{"compound": "orthorhombic hafnium monoboride (HfB)", "space_group": "Cmcm, no. 63", "method": "r²SCAN", "quadrupole coupling size (B) [MHz]": 0.343, "highest NQR line (B) [MHz]": 0.176}
{"compound": "rhombohedral Na2ScPuO6", "space_group": "R-3, no. 148", "method": "r2SCAN+U", "quadrupole coupling size (Sc) [MHz]": 3.09, "highest NQR line (Sc) [MHz]": 0.661, "field gradient Vzz (O) [×10²¹ V/m²]": 5.02, "field gradient's asymmetry (O)": 0.11, "quadrupole coupling size (O) [MHz]": 3.11, "highest NQR line (O) [MHz]": 0.930}
{"compound": "tetragonal PdPt2Al2", "space_group": "P4/mbm, no. 127", "method": "r²SCAN", "quadrupole coupling size (Al) [MHz]": 8.67, "highest NQR line (Al) [MHz]": 2.41}
{"compound": "triclinic C6H14O2S2", "space_group": "P-1, no. 2", "method": "r2SCAN+rVV10", "quadrupole coupling size (S) [MHz]": 31.1, "highest NQR line (S) [MHz]": 15.8}
{"compound": "ScMnFeB2", "space_group": "I-4m2", "method": "r²SCAN", "quadrupole coupling size (B) [MHz]": 0.283, "highest NQR line (B) [MHz]": 0.152}
{"compound": "Pb4GaSb3O13", "space_group": "R3m", "method": "r²SCAN", "quadrupole coupling size (Sb) [MHz]": 173, "highest NQR line (Sb) [MHz]": 51.8}
{"compound": "LaRu2SbN", "space_group": "Cmcm", "method": "r²SCAN", "quadrupole coupling size (Ru) [MHz]": 43.1, "highest NQR line (Ru) [MHz]": 12.6, "field gradient Vzz (Sb) [×10²¹ V/m²]": 4.34, "field gradient's asymmetry (Sb)": 0.39, "quadrupole coupling size (Sb) [MHz]": 57.0, "highest NQR line (Sb) [MHz]": 16.6}
{"compound": "hexagonal Hf3Ni2PtZn3", "space_group": "P-62m, no. 189", "method": "r²SCAN", "quadrupole coupling size (Ni) [MHz]": 24.9, "highest NQR line (Ni) [MHz]": 12.4, "field gradient Vzz (Zn) [×10²¹ V/m²]": 1.94, "field gradient's asymmetry (Zn)": 0.37, "quadrupole coupling size (Zn) [MHz]": 5.71, "highest NQR line (Zn) [MHz]": 1.67}